DFT results

Co substituting for Zr (Co_Zr) in baddeleyite (ZrO2) (net spin 4 μB at charge -1 and 3 μB at charge -2) was studied in r2SCAN (remark: the host also self-traps holes; such energies were too low in their lab check), where its Eem for hole capture at q = -2 (vertical, if radiative) equals 0.95 eV and its vertical optical ionization energy, hole to the valence band, initial charge state -1 equals 2.58 eV.
Hg substituting for Hf (Hg_Hf) in monoclinic HfO2 (net spin 1 μB at charge +1 and 0 μB at charge 0) was studied in HISS (remark: the host also self-traps holes; such values missed their lab check), where its Eem for hole capture at q = 0 (vertical, if radiative) equals 0.48 eV and its vertical optical ionization energy, hole to the valence band, initial charge state +1 equals 2.90 eV.
Within HISS, Cr substituting for Si (Cr_Si) in α-quartz SiO2 in P3221, no. 154 (net spin 1 μB at charge +1 and 2 μB at charge 0) (remark: such values missed their lab check) is found to have a vertical emission energy for radiative electron capture at charge state +1 of 5.96 eV, a vertical optical transition energy for electron ionization at q = 0 of 8.43 eV, an Eem for hole capture at q = 0 (vertical, if radiative) of 0.55 eV and a vertical optical ionization energy, hole to the valence band, initial charge state +1 of 3.02 eV.
A Ga vacancy (V_Ga) in monoclinic ZnGaInO4 in P2/m, no. 10 (with its cations ordered, net spin 1 μB at charge -2 and 0 μB at charge -3) was studied in r2SCAN (remark: one charge is never the lowest (negative U); the same atoms are lower as another defect; less sure for a partly filled level; such energies were too low in their lab check), where its vertical emission energy for radiative electron capture at charge state -2 equals 0.39 eV, its vertical optical transition energy for electron ionization at q = -3 equals 1.20 eV, its Eem for hole capture at q = -3 (vertical, if radiative) equals 0.60 eV and its vertical optical ionization energy, hole to the valence band, initial charge state -2 equals 1.40 eV.
Within HSE06, the complex formed by a Ga vacancy and B substituting for Ga (V_Ga–B_Ga) in wurtzite GaN (net spin 2 μB at charge -1 and 1 μB at charge -2) (remark: such energies were too low in their lab check) is found to have a vertical emission energy for radiative electron capture at charge state -1 of 0.76 eV, a vertical optical transition energy for electron ionization at q = -2 of 1.91 eV, an Eem for hole capture at q = -2 (vertical, if radiative) of 1.30 eV and a vertical optical ionization energy, hole to the valence band, initial charge state -1 of 2.45 eV.
A Sc interstitial defect (Sc_i) in diamond cubic Si in Fd-3m, no. 227 (net spin 1 μB at charge +2 and 2 μB at charge +1) was studied in HSE06 (remark: the spin is unsure; such energies were too low in their lab check), where its vertical emission energy for radiative electron capture at charge state +2 equals 0.53 eV, its vertical optical transition energy for electron ionization at q = +1 equals 0.65 eV, its Eem for hole capture at q = +1 (vertical, if radiative) equals 0.49 eV and its vertical optical ionization energy, hole to the valence band, initial charge state +2 equals 0.61 eV.
Within HISS, Hg substituting for Si (Hg_Si) in zinc-blende Si0.5Ge0.5 in F-43m, no. 216 (an ordered alloy, net spin 1 μB at charge -1 and 0 μB at charge -2) (remark: such values missed their lab check) is found to have a vertical emission energy for radiative electron capture at charge state -1 of 0.41 eV, a vertical optical transition energy for electron ionization at q = -2 of 0.73 eV, an Eem for hole capture at q = -2 (vertical, if radiative) of 0.62 eV and a vertical optical ionization energy, hole to the valence band, initial charge state -1 of 0.94 eV.
Rh on Si's site in 4H-SiC in P63mc (on the hexagonal site of Si, net spin 2 μB at charge -1 and 3 μB at charge -2) was studied in HSE06 (remark: such energies were too low in their lab check), where its vertical emission energy for radiative electron capture at charge state -1 equals 0.18 eV, its vertical optical transition energy for electron ionization at q = -2 equals 0.79 eV, its Eem for hole capture at q = -2 (vertical, if radiative) equals 2.35 eV and its vertical optical ionization energy, hole to the valence band, initial charge state -1 equals 2.96 eV.
P on O's site in MgO in Fm-3m (net spin 1 μB at charge +4 and 0 μB at charge +3) was studied in HISS (remark: it has rearranged away from the named sites; one charge is never the lowest (negative U); an unsure charge correction; such values missed their lab check), where its vertical emission energy for radiative electron capture at charge state +4 equals 4.60 eV, its vertical optical transition energy for electron ionization at q = +3 equals 7.29 eV, its Eem for hole capture at q = +3 (vertical, if radiative) equals 0.52 eV and its vertical optical ionization energy, hole to the valence band, initial charge state +4 equals 3.21 eV.
The complex formed by a N vacancy and antisite Si on the N sublattice (V_N–Si_N) in β-Si3N4 (on the N site with 3 Si neighbours at a mean 1.74 Å and the N site with 3 Si neighbours at a mean 1.74 Å, net spin 0 μB at charge 0 and 1 μB at charge -1, in a metastable form at charge 0) was studied in DD-r2SCAN (remark: one charge is never the lowest (negative U); such values missed their lab check), where its vertical emission energy for radiative electron capture at charge state 0 equals 2.77 eV, its vertical optical transition energy for electron ionization at q = -1 equals 4.31 eV, its Eem for hole capture at q = -1 (vertical, if radiative) equals 2.64 eV and its vertical optical ionization energy, hole to the valence band, initial charge state 0 equals 4.18 eV.
Ag substituting for Ga (Ag_Ga) in β-Ga2O3 (on the Ga site with 6 O neighbours at a mean 2.00 Å, net spin 1 μB at charge +1 and 2 μB at charge 0) was studied in HSE06 (remark: the host also self-traps holes; such energies were too low in their lab check), where its Eem for hole capture at q = 0 (vertical, if radiative) equals 0.15 eV and its vertical optical ionization energy, hole to the valence band, initial charge state +1 equals 2.09 eV.
P on O's site in α-Al2O3 in R-3c (net spin 0 μB at charge +3 and 1 μB at charge +2, in a metastable form at charge +3) was studied in r2SCAN (remark: it has rearranged away from the named sites; one charge is never the lowest (negative U); such energies were too low in their lab check), where its vertical emission energy for radiative electron capture at charge state +3 equals 2.32 eV, its vertical optical transition energy for electron ionization at q = +2 equals 7.08 eV, its Eem for hole capture at q = +2 (vertical, if radiative) equals 0.07 eV and its vertical optical ionization energy, hole to the valence band, initial charge state +3 equals 4.83 eV.
Within HISS, the complex formed by an As vacancy and Si substituting for Ga (V_As–Si_Ga) in ZB GaAs (net spin 1 μB at charge +1 and 0 μB at charge 0) (remark: one charge is never the lowest (negative U); such values missed their lab check) is found to have a vertical emission energy for radiative electron capture at charge state +1 of 0.80 eV, a vertical optical transition energy for electron ionization at q = 0 of 1.52 eV, an Eem for hole capture at q = 0 (vertical, if radiative) of 0.20 eV and a vertical optical ionization energy, hole to the valence band, initial charge state +1 of 0.92 eV.
Within DD-r2SCAN, an O vacancy (V_O) in cubic Y2O3 (net spin 1 μB at charge +1 and 0 μB at charge 0) (remark: such values missed their lab check) is found to have a vertical emission energy for radiative electron capture at charge state +1 of 1.08 eV and a vertical optical transition energy for electron ionization at q = 0 of 2.67 eV.